DFT results

PtPb (P63/mmc) by anisotropic Eliashberg theory in PBEsol -> critical temperature within the anisotropic Migdal–Eliashberg formalism 3.1 K
Li6Os8Rh7 (P-3m1) by DFT (PBEsol) -> net spin moment 0.0 μB/atom
AgCuF5 (C2/c) by DFT (r2SCAN) -> density ρ 4.82 g/cc, ΔE vs. competing phases -9 meV per atom, E_coh per atom 3.12 eV/atom
PdAl3O6H2 (P-3m1) by DFT (r2SCAN) -> density ρ 4.63 g/cc, ΔE vs. competing phases 25 meV per atom, E_coh per atom 5.43 eV/atom, density of states at the Fermi energy 0.04 per eV per atom
TlBiO2 (P4mm) by rev-vdW-DF2 -> volume per atom 20 A^3/atom
PbSb4Te4 (P-3m1) by DFT (r2SCAN) -> volume per atom 34 A^3/atom
Zr5Ti4 (P6/mmm) by DFT (r2SCAN) -> largest atomic magnetic moment 0.85 μB, μ_0M_s 0.00 T, magnitude of the spin polarization at the Fermi level 0.00 %
LiYVWO6 (P2_1) by r²SCAN+U -> shear modulus G 75 GPa, Young's modulus 191 GPa
CsSc4SbS4 (P-6m2), spin-orbit: if heavy by the Boltzmann equation for a metal (on r²SCAN's electron-phonon coupling, with PBEsol's spin-orbit correction) -> resistivity due to phonon scattering at room temperature, calculated with the r2SCAN functional and any correction for spin-orbit interaction 63.42 μΩ-cm, phonon-limited electrical resistivity at room temperature in the lowest-resistivity direction 42.59 μΩ-cm, ratio of the largest to the smallest principal resistivity 67.31, electron MFP at room temperature (r²SCAN, incl. SOC correction if any) 4.0 nm, electron transport relaxation time τ_tr at room temperature (Drude model, r2SCAN, incl. any SOC correction) 9.3 fs, r2SCAN resistivity of a square wire of width 8 nm at room temperature, including any spin-orbit correction 54.8 μΩ-cm
beta-Hg(IO3)2 by r²SCAN+rVV10 -> dn_avg/dP 49.54 10⁻³ per GPa, stress-optical constant C_max 31.27 per TPa, highest AO figure of merit for longitudinal acoustic waves 157.60 10⁻¹⁵ s³/kg, maximum n⁷p²/(ρv) for Brillouin scattering 1248.6 10⁻⁹ m² s/kg
Ba2MgAsP (Cmc21), (130) surface by r²SCAN+rVV10 -> surface energy per unit area 0.7 J/m²
ZnSb2 (I-42d), (112) surface by r²SCAN+rVV10 -> surface energy per unit area 0.5 J/m²
LiMgBi (130) surface (Cmmm) by DFT (r2SCAN) (remark: perhaps lowered by a distortion) -> surface energy per unit area 0.2 J/m²
SiO2 (P3_221), temperature: 300 by Boltzmann equation in PET-MAD, on a structure that the potential relaxed and DFT didn't -> mean lattice thermal conductivity κ_L at room temperature (BTE, machine learning potential) 6.80 W m-1 K-1, phonon thermal conductivity in the direction of highest conductivity at room temperature from Boltzmann transport calculations with an ML potential 10.36 W m-1 K-1, smallest principal value of the MLIP-based BTE lattice thermal conductivity tensor at room temperature 5.02 W m-1 K-1, highest-to-lowest directional ratio of lattice thermal conductivity κ_l at room temperature obtained by solving the BTE with a machine learning potential (MLP) 2.07, direction-averaged LTC in the isotopically pure limit at room temperature (MLP-based phonon BTE) 6.82 W m-1 K-1, mean relative phonon linewidth at room temperature (BTE, machine-learning potential) 1.97 % [measured: SiO2 (amorphous, vitreous silica): thermal conductivity 1.4 W/(m K) (298 K)]
InSn (111) surface (P4/mmm) by r²SCAN+rVV10 (remark: perhaps lowered by a distortion) -> surface energy per unit area 0.5 J/m²
HgGa2Se2 (P-3m1) by HSE06+D3 -> calculated smallest direct band-gap energy E_g,dir 1.61 eV, calculated band gap including spin-orbit coupling 0.26 eV, density ρ 6.63 g/cc, ΔE vs. competing phases 86 meV per atom